Calculated properties

crystal	case	method	remark	mean length of the stretching bonds [Å]	Cartesian force constant between the bond's two atoms (along the bond) [eV/Å²]	share of the named motion in the band [%]
amorphous SiO$_2$ surface model (OH coverage = 4.1 nm⁻²)	band of the O-C stretch of CH3 bonded to O (mixed with the Si-O stretch of O bonded to Hf and Si; 2 modes per cell) at the reacting site after the step O-H* + O-Hf(OMe)3* → (O)2Hf(OMe)2* + MeOH (earlier: Hf(OMe)4 monomer binds at O-H and loses OMe as MeOH), 1.5 nm² cell	r²SCAN+rVV10	one small patch, and a learned potential made the glass; the product may have lower forms	1.407	22.0	54